Calculated properties

amorphous phase of In-Ga-Zn-O with 3:2:1 cation stoichiometry, In atom (neighbours O at 2.13, 2.17, 2.25, 2.32 and 2.34 Å; nearest metal Ga at 3.08 Å; 2.16 Å from the defect) with the most spin in its sphere at an O vacancy (charge +1; the missing O was bonded to 1 In, 1 Ga and 1 Zn; nearest metals In at 2.2 Å, Ga at 2.5 Å, Zn at 2.6 Å, Zn at 2.7 Å and In at 3.4 Å) / DFT-r2SCAN (remark: a learned potential made the glass; it may ionize in a larger cell; this form is never the stable one in HSE06) / atomic s spin population ρs in the PAW sphere 0.108 electrons / p-electron spin moment of the atom within its PAW sphere 0.035 electrons / local d spin magnetization in the PAW sphere 0.001 electrons
Ga2O3 in the amorphous phase, Ga atom (neighbours O at 1.82, 1.88, 1.89 and 1.92 Å; nearest metal Ga at 3.15 Å; 4.19 Å from the defect) at an O vacancy (charge +1; the missing O was bonded to 3 Ga; nearest metals Ga at 1.8 Å, Ga at 1.8 Å, Ga at 2.8 Å, Ga at 3.1 Å and Ga at 3.6 Å) / LAK on r²SCAN geometries (remark: a learned potential made the glass; this form is never the stable one in HSE06) / atomic s spin population ρs in the PAW sphere 0.003 electrons / p-electron spin moment of the atom within its PAW sphere 0.003 electrons / local d spin magnetization in the PAW sphere 0.001 electrons